Calculated properties

rev-vdW-DF2 with spin-orbit coupling gives a 6-layer stack of BN in Ab Bc Ca Bc Ca Bc stacking (registry given bottom first, anions in caps) (remark: not checked against measurements) a proportion of the conduction-band-edge state localised in layer 5 from the bottom of 12 % and a proportion of the conduction-band-edge state localised in layer 6 from the bottom of 1 %.

rev-vdW-DF2 with spin-orbit coupling predicts that 6L WSe2 (AbA/BcB/CaC/AbA/CaC/BcB) (registry given bottom first, anions in caps) (remark: not checked against measurements) has a proportion of the conduction-band-edge state localised in layer 5 from the bottom of 7 % and a proportion of the conduction-band-edge state localised in layer 6 from the bottom of 3 %.